Simulation summary

Compound & Space group & System & Theory & Remark & Result \\
\hline
near-interface V_O for SiO$_2$ on the polar c-plane faces of 4H-SiC & - & 3.1 Å into the amorphous SiO2 from interface 1, the Si face, (0001), of 4H-SiC against SiO2, total charge +1, reaction: Si-H-Si → Si-Si + H on a nearby anion & HISS & one path at one site in one model; not checked against measurements & E$_a$ (forward) 2.60 eV; reverse activation energy 2.33 eV; reaction energy, ΔE 0.27 eV \\
(0001) surface of fluorinated α-Al$_2$O$_3$, 10.2 F atoms/nm² & - & ligand transfer F* + HCl → Cl* + HF, which hands Cl to a top Al atom (originally bonded to 2 O and 2 F), in-plane supercell area: 1.37 nm2 & RPBE//r²SCAN+rVV10 & r2SCAN+rVV10 missed its lab check on barriers; a more strongly bound state lies off this path; no saddle was found; the starting site has a lower form & effective activation energy E$_a$,eff (largest uphill climb from any state to a later one, desorption included) 0.46 eV \\
α-cristobalite SiO2(101) with 4.9 single silanols per nm² & - & reaction O-W(NtBu)2(NMe2)* + N2H4 → O-W(NtBu)2(NHNH2)* + HNMe2 (co-reactant's ligand exchange; following O-H* + W(NtBu)2(NMe2)2 → O-W(NtBu)2(NMe2)* + HNMe2; the grafted W is bonded to one O of the surface), 1.63 nm² cell & r²SCAN+rVV10 & this method missed its lab check on barriers; a higher saddle may lie on the way; a lower path may exist & E(TS) − E(adsorbed reactants) 1.15 eV; TS energy relative to isolated reactants 0.31 eV; backward activation energy from the adsorbed product complex 0.93 eV \\
amorphous phase of In-Ga-Zn-O with 3:1:1 cation stoichiometry & - & O atom (bonded to 2 In and 1 Ga; to 2 In and 2 Ga without the defect; 2.94 Å from the defect) at interstitial H (charge -1; as a hydroxyl; nearest metals Ga at 2.5 Å, In at 2.7 Å, Ga at 2.7 Å, In at 2.9 Å and Ga at 3.1 Å) & r2SCAN & such values missed their lab check; a learned potential made the glass; it may ionize in a larger cell; metals trap two of the electrons, and in HSE06 such forms are almost never as stable as charge +1; includes a lasting rearrangement of the glass & C_Q(¹⁷O) 3.45 MHz; η$_Q$ 0.87 \\
wurtzite AlN & P63mc & Ge on Al's site next to Hf on Al's site, in its lowest form at each charge & HSE06 & not checked against measurements & change in defect formation energy at -1.5% volumetric strain under hydrostatic deformation, charge state -1, Fermi level at the VBM 310 meV; change in defect formation energy at +1.5% volumetric strain under hydrostatic deformation, charge state -1, Fermi level at the VBM -305 meV; ΔE$_{form}$ (-2% biaxial strain, (001) plane, q = -1, E$_F$ at VBM) 727 meV; ΔE$_{form}$ (+2% biaxial strain, (001) plane, q = -1, E$_F$ at VBM) -760 meV; change in defect formation energy at -1% strain under uniaxial stress along [100] for charge state -1, most favorable orientation, Fermi level at the VBM 131 meV; change in defect formation energy at +1% strain under uniaxial stress along [100] for charge state -1, most favorable orientation, Fermi level at the VBM -140 meV \\
amorphous Ta2O5 with 4.7 OH per nm² & - & surface Ta atom (bonded to 6 O; 3.8 Å below the adsorbate-free surface's top heavy atom) beside the adsorbed product of the step O-H* + O-Ta(NtBu)(NEt2)2* → (O)2Ta(NtBu)(NEt2)* + HNEt2 (earlier: Ta(NtBu)(NEt2)3 binds at O-H and loses NEt2 as HNEt2), coverage 0.79 per nm² & r²SCAN ΔSCF on r²SCAN+rVV10 geometries & its lab check passed, but had no case like this; one small patch, and a learned potential made the glass; the surface is metastable, as it has a lower form; its calibration, in a metal, may not carry over; the product may have lower forms; less sure for a transition metal in a compound & Ta 4f7/2 core ionization energy (relative to the vacuum level of the surface with no adsorbate, calibrated using one experimental peak) 31.02 eV \\
OH-terminated amorphous InGaZnO$_4$ (6.9 OH nm⁻²) & - & band of the Ga-O stretch of O bonded to Ga and Si (mixed with the antisymmetric Si-O stretch of O bonded to Ga and Si; the higher in wavenumber of 2 such; one mode per cell) at the reacting site after the step O-H* + O-SiMe2(NMe2)* → (O)2SiMe2* + HNMe2 (earlier: SiMe2(NMe2)2 binds at O-H and loses NMe2 as HNMe2), slab model with a cell area of 1.2 nm² & r²SCAN+rVV10 & one small patch, and a learned potential made the glass; the product may have lower forms & mean bond length ⟨r⟩ of the stretching bonds 1.791 Å; bond-parallel Cartesian force constant k$_∥$ between the two bonded atoms 18.3 eV/Å²; proportion of the band due to the named motion 63 % \\
the (103)[010] symmetric tilt grain boundary in C11b MoSi2 & - & pulled along its normal at 0 K with the lateral lattice held, 36-site bicrystal 3.2 Å across at its narrowest with boundaries 12 Å apart, 450 eV cutoff, strain counted from the clean bicrystal's length, tension positive & PBEsol & - & stress along the loading direction at 0% strain -0.7 GPa; stress along the loading direction at 3% strain 11.7 GPa; stress along the loading direction at 6% strain 21.0 GPa; stress along the loading direction at 9% strain 27.2 GPa; stress along the loading direction at 12% strain 31.8 GPa; stress along the loading direction at 13.5% strain 33.5 GPa \\